* IrIn₂O₆ (Pnnm): DFT-r2SCAN absolute local spin moment on Ir including SOC 0.95 Bohr magnetons
* PuAl₂Cl₈ (C2/c): r2SCAN+rVV10 absolute local spin moment on Pu including SOC 5.31 Bohr magnetons, total spin magnetization with SOC 5.87 μB per formula unit
* UPdSe₆ (P-1): r2SCAN+rVV10 absolute local spin moment on U including SOC 1.02 Bohr magnetons
* SnFeMnTa (F-43m): DFT-r2SCAN absolute local spin moment on Mn including SOC 2.70 Bohr magnetons, absolute local spin moment on Fe including SOC 2.27 Bohr magnetons
* Mg3TiPt4 (P4/mmm): DFT-r2SCAN absolute local spin moment on Ti including SOC 0.53 Bohr magnetons, total spin magnetization with SOC 0.70 μB per formula unit
* AuMoV₂ (P4/mmm): DFT-r2SCAN absolute local spin moment on V including SOC 1.11 Bohr magnetons
* UScSr₂O₆ (P2₁/c): r2SCAN+U absolute local spin moment on U including SOC 0.83 Bohr magnetons, total spin magnetization with SOC 0.95 μB per formula unit
* μ-Co₆Ta₇: DFT-r2SCAN absolute local spin moment on Co including SOC 0.69 Bohr magnetons, total spin magnetization with SOC 1.22 μB per formula unit
* Rb2KGdI6 (C2): r2SCAN+rVV10 absolute local spin moment on Gd including SOC 6.98 Bohr magnetons, total spin magnetization with SOC 6.98 μB per formula unit
* PaNi₂YO₆ (P2₁/c): r2SCAN+U absolute local spin moment on Ni including SOC 1.64 Bohr magnetons
* UTlK₂Te₄ (P2/m): r2SCAN+rVV10 absolute local spin moment on U including SOC 1.87 Bohr magnetons
* MnCrSb₂ (P-3m1): DFT-r2SCAN absolute local spin moment on Cr including SOC 3.40 Bohr magnetons, absolute local spin moment on Mn including SOC 3.95 Bohr magnetons, absolute local spin moment on Sb including SOC 0.21 Bohr magnetons, total spin magnetization with SOC 7.07 μB per formula unit
* Ir₅Fe (Cm): DFT-r2SCAN absolute local spin moment on Fe including SOC 3.23 Bohr magnetons, absolute local spin moment on Ir including SOC 0.12 Bohr magnetons
* CsMnPuS3 (Cmcm): r2SCAN+rVV10 absolute local spin moment on Mn including SOC 4.03 Bohr magnetons, absolute local spin moment on Pu including SOC 4.43 Bohr magnetons, total spin magnetization with SOC 0.14 μB per formula unit
* PaLa₂Cs₂S₆ (C2/m): r2SCAN+rVV10 absolute local spin moment on Pa including SOC 0.81 Bohr magnetons, total spin magnetization with SOC 0.93 μB per formula unit
* KIrP₂O₈ (C2/m): DFT-r2SCAN absolute local spin moment on Ir including SOC 0.61 Bohr magnetons